In experiments on Fe2O3 (R-3c), the smallest direct gap is 2.58 eV (corundum, photoelectrochemical spectral response). r2SCAN+U gives alpha-Fe2O3 (space group R-3c) a computed min. direct gap of 2.46 eV.
PBE0 gives HfMoSb$_{4}$ (space group Cm) a computed min. direct gap of 0.12 eV and a theoretical density of 9.32 g cm⁻³.
hybrid DFT (HSE06) predicts that CsPt$_{2}$S$_{3}$ (space group R$\bar{3}$m) has a computed min. direct gap of 2.21 eV and a computed energy gap including spin-orbit interaction of 2.09 eV.
hybrid DFT (HSE06) gives stannite CdCu$_{2}$SiTe$_{4}$ (space group I$\bar{4}$2m) a computed min. direct gap of 1.28 eV.
hybrid DFT (HSE06) gives ErAlO3 (space group Pnma) (remark: 4f levels left out) a computed min. direct gap of 7.83 eV.
hybrid DFT (HSE06) predicts that F$_{8}$GaLi$_{5}$ (space group Cmmm) has a computed min. direct gap of 9.47 eV.
hybrid DFT (HSE06) predicts that CuAlMo2O8 (space group C2/c) has a computed min. direct gap of 1.54 eV and a computed energy gap including spin-orbit interaction of 1.31 eV.
hybrid DFT (HSE06) predicts that AlH$_{6}$LiMg (space group P321) has a computed min. direct gap of 4.76 eV.